Simulation summary

formula & symmetry & system & theory & WF [eV] \\
\hline
Ni2ZrAl & Fm-3m & (110) surface, no spin & DFT-PBE & 3.9 \\
BaOsSi (0 0 1) surface & P4/nmm, no. 129 & - & DFT-PBE & 2.1 \\
CaNi$_2$As$_2$ (1 0 3) surface & I4/mmm, no. 139 & ISPIN = 1 & DFT-PBE & 4.0 \\
Zr$_2$Ir$_6$Pt$_7$Al$_5$ (1 1 5) surface & P4/mmm, no. 123 & - & DFT-r2SCAN & 5.0 \\
IrBe (2 1 0) surface & Pm$\bar{3}$m, no. 221 & - & DFT-r2SCAN & 4.9 \\
YRu$_2$Si$_2$ (0 0 1) surface & I4/mmm, no. 139 & - & DFT-r2SCAN & 2.4 \\
ThHf$_3$Sb (0 1 0) surface & Cmcm, no. 63 & - & r²SCAN+rVV10 & 4.2 \\
LaAl2Ge2 & I4/mmm & (001) surface & DFT-PBE & 2.6 \\
LaIrSi2 & Cmcm & (021) surface & DFT-r2SCAN & 2.8 \\
Ba$_3$LaBi$_2$ (1 0 0) surface & Cmcm, no. 63 & - & DFT-PBE & 1.8 \\
CaScGe$_2$ (2 1 0) surface & P2$_1$/m, no. 11 & - & DFT-r2SCAN & 3.7 \\
NbSiS (1 0 3) surface & Immm, no. 71 & - & DFT-PBE & 4.6 \\